First-principles data

Compound  Symmetry  Method  Result
double perovskite Sr2ScTaO6  #14  r²SCAN  elastic tensor component C44 97.3 GPa; elastic tensor component C55 94.6 GPa; elastic tensor component C66 84.4 GPa; elastic tensor component C15 -1.7 GPa; elastic tensor component C25 1.0 GPa; elastic tensor component C35 -0.4 GPa
SrLaAu3  #63  r²SCAN  average partial charge on strontium by Bader partitioning 1.47 e; average partial charge on lanthanum by Bader partitioning 1.56 e; average partial charge on gold by Bader partitioning -1.01 e
suolunite (Ca2Si2O5(OH)2·H2O)  #43  r²SCAN  Vzz(Ca) -2.75 ×10²¹ V/m²; ηQ(Ca) 0.30; Ca NQCC (absolute value) 2.71 MHz; maximum calcium nuclear quadrupole resonance (NQR) frequency 0.576 MHz; Vzz(Si) -3.81 ×10²¹ V/m²; ηQ(Si) 0.73
La2ZnSn  P4/mmm  r²SCAN  lanthanum 5d density of states at the Fermi energy per eV per lanthanum atom 0.83; lanthanum 4f density of states at the Fermi energy per eV per lanthanum atom 0.087; zinc 3d density of states at the Fermi energy per eV per zinc atom 0.005; tin 5s density of states at the Fermi energy per eV per tin atom 0.011; tin 5p density of states at the Fermi energy per eV per tin atom 0.18